Computed values

When an Al atom (bonded to 4 O at 1.77 to 2.04 Å and 1 N at 2.00 Å; bonded to the added N; 0.3 Å into the amorphous In3GaZn2O8 from the interface) at an O vacancy with added NH (charge 0; 1.1 Å into the amorphous In3GaZn2O8 from the interface) in a stack of amorphous Al2O3 on amorphous In3GaZn2O8 is calculated with PBEsol ΔSCF on HSE06 geometries (remark: atoms' shifts narrowly missed their lab check; one small model of the interface; the frozen core made Al's shifts 12% off in test molecules; includes this model's interface dipole), the Al 2p core-electron binding energy shift (ΔCEBE), zeroed at the interior average of the amorphous Al2O3 film without the defect is -0.58 eV, the initial-state component of the Al 2p binding-energy shift, referenced to the average peak position inside the pristine a-Al2O3 is -0.31 eV and the ΔBE(Al 2p), final-state component, w.r.t. avg. BE inside defect-free a-Al2O3 is -0.27 eV.

We ran transition-state theory on ωB97M-V//r²SCAN+rVV10 on bis(ethylcyclopentadienyl)ruthenium adsorbed on a full inhibitor layer of methanesulfonic acid (bound by MeSO3H + OH* → CH3SO3* + H2O; 0.7 per nm²) on methylated a-SiO2 (SiOCH model) with 2.8 Si-CH3 and 1.4 OH per nm² (1.45 nm² surface unit cell) (remark: not checked against measurements; one patch of a glass that a learned potential made; the slab may have a lower form; with estimated vibrations) and found that its activation energy for molecular desorption from the Arrhenius equation at 250 °C is 0.64 eV, its log10 of the rate coefficient for molecular desorption in s⁻¹ at 150 °C is 10.6, its log10 of the rate coefficient for molecular desorption in s⁻¹ at 250 °C is 12.0 and its log10 of the rate coefficient for molecular desorption in s⁻¹ at 350 °C is 13.0.

When an In atom (bonded to 5 O at 2.05 to 2.34 Å) in underdense amorphous InGaZnO4 of density 5.53 g/cm³ (defect-free quenched configuration #7) is calculated with HSE06 on r²SCAN geometries (remark: such values missed their lab check, which had only other elements; a learned potential made the glass), the QCC C_Q for In-115 is -288 MHz.

When the reaction CH2C(O)CHC(CH)O* + O* → CH2C(O)CHC(C)O* + OH* on Ru(10-11) is calculated with rev-vdW-DF2 (remark: this method missed its lab check), the E_a relative to separately adsorbed reactants is 1.53 eV.

We ran scalar-relativistic CCSD(T) on the Na–Bi pair (neutral atoms, isolated) (lowest-energy state found, with respect to the isolated atoms) (remark: not checked against measurements; less sure, as one determinant describes the pair poorly) and found that its pair potential V(r) at r = 0.8 Å is 298.5 eV.

When the etch step (*Si)GeF3 + F2(g) → *SiF + GeF4(g) (F2 breaking the last Ge-Si back bond) on H-terminated Si(111) with one H per top-layer Si atom (surface unit cell of 1.15 nm²) is calculated with r²SCAN+rVV10 (remark: not checked against measurements), the ΔE_r from isolated reactants to desorbed products is -6.34 eV.

When CH3CC* → CH3C* + C* on Rh(111) is calculated with r²SCAN+rVV10//rev-vdW-DF2 (remark: the same calculation in rev-vdW-DF2 missed its lab check; the slab's lower magnetic state isn't used), the energy barrier for the surface reaction from the adsorbed initial state is 0.67 eV.

We ran ωB97X-D3(BJ) on gaseous CH2ClCH2Cl⁺ (doublet, cation of: 1,2-dichloroethane) and found that its length of the C–Cl bond is 1.813 Å, its length of the C–H bond is 1.089 Å and its C–C distance is 1.515 Å.

When an O vacancy (charge +1; the missing O was bonded to 1 Ga and 3 Zn; nearest metals Zn at 1.8 Å, Zn at 2.1 Å, Zn at 2.3 Å, Ga at 2.7 Å and Zn at 2.9 Å) in amorphous In-Ga-Zn oxide (In:Ga:Zn = 1:3:6) is calculated with LAK on r²SCAN geometries (remark: not checked against measurements; a learned potential made the glass; this form is never the stable one in HSE06), the standard deviation of the full EPR spectrum due to In, Ga and H hyperfine splittings is 2.8 mT, the square root of the second central moment of the full EPR spectrum due to In, Ga and H hyperfine interactions without the nucleus contributing most is 1.7 mT and the spin participation number divided by the number of atoms in the cell (N ≈ 150) is 0.048.

When a C atom (in CO; bonded to O, and to Ge of the surface) of reacted Mo(CO)6 (split into C5MoO5 (on Ge) and CO (on Ge)) on clean Ge(100)-p(2×2) with buckled dimers (θ = 0.78 nm⁻²) is calculated with PBEsol ΔSCF on r²SCAN+rVV10 geometries (remark: its lab check passed, but had no case like this; other products may be lower; less sure, as electrons probably drifted into a level that the hole pulls down), the BE(C 1s) relative to E_vac of the surface prior to adsorption (single-line experimental calibration) is 291.30 eV.

We ran scalar-relativistic r²SCAN on an isolated pair of neutral Ba and Ta atoms (lowest electronic state found, spin-unrestricted) and found that its number of unpaired electrons (n_α − n_β) at r = 0.4 Å is 1, its number of unpaired electrons (n_α − n_β) at r = 0.45 Å is 1, its number of unpaired electrons (n_α − n_β) at r = 0.5 Å is 1, its number of unpaired electrons (n_α − n_β) at r = 0.6 Å is 1, its number of unpaired electrons (n_α − n_β) at r = 0.7 Å is 3 and its number of unpaired electrons (n_α − n_β) at r = 0.8 Å is 1.

We ran PBEsol on HSE06 geometries on an Al-for-Ti substitution in anatase titanium(IV) oxide (I41/amd, #141) (charge 0, spin 1/2, about Cs symmetry, nucleus: O with 3 Ti at 1.92 to 2.00 Å, 2.72 Å from the atom with the most spin, mean of 2 alike) (remark: a lower, rearranged state exists) and found that its ¹⁷O isotropic hyperfine coupling constant is -6.60 MHz, its electron–nuclear dipolar coupling constant T for ¹⁷O (A∥ = A_iso + 2T) is -9.46 MHz, its ¹⁷O C_Q is -1.01 MHz and its net unpaired spin inside the atomic Voronoi polyhedron is 0.060 electrons.

We ran CCSD(T)//ωB97X-D3(BJ) on gaseous AlF2I (name: difluoroiodoaluminium) (remark: not checked against measurements) and found that its vertical electron affinity is 0.19 eV, its EA_adiab is 1.26 eV and its VDE (anion) is 2.39 eV.

When the reaction Hf(NMe2)4 → HfC8H24N4(H)* (in which the surface's O-H bond parts, with what it took from the surface in brackets; Hf(NMe2)4 = tetrakis(dimethylamido)hafnium) at a full inhibitor layer of ethanol (bound by EtOH + OH* → C2H5O* + H2O; 5.9 per nm²), less one molecule per cell, on amorphous HfO2 film surface with an areal OH density of 6.7/nm² (A = 1.19 nm², P = 10 Pa) is calculated with transition-state theory on ωB97M-V//r²SCAN+rVV10 (remark: not checked against measurements; one patch of a glass that a learned potential made; with estimated vibrations), the log10 of the forward rate constant from the adsorbed state (s⁻¹) at 250 °C is 2.3.

We ran rev-vdW-DF2 on 1H-TaS2 monolayer, free-standing, with one top-side S point vacancy and one Zr atom (remark: the same calculation in r2SCAN+rVV10 missed its lab check) and found that its binding energy at the most stable site, relative to the free atom (positive = bound) is 6.82 eV, its penetration transition-state energy vs. free atom is -4.51 eV, its energy change on moving one Zr atom from the bulk to its most stable site is -0.47 eV, its energy at the through-sheet saddle point with respect to bulk zirconium is 1.85 eV, its energy of the lowest-energy site referenced to the adatom on the pristine sheet is 0.65 eV and its energy change from an adatom on the pristine sheet to the transition state for crossing the sheet is 2.97 eV.

We ran r²SCAN+rVV10 on anatase TiO2 with 5 Ge for Ti in 8 formula units (one quasi-random cell, stress-free, space group P2) (remark: not checked against measurements) and found that its effective coordination number (ECN) of germanium is 6, its maximum displacement of germanium atoms from their ideal sites is 0.04 Å and its maximum displacement of oxygen atoms from their ideal sites is 0.06 Å.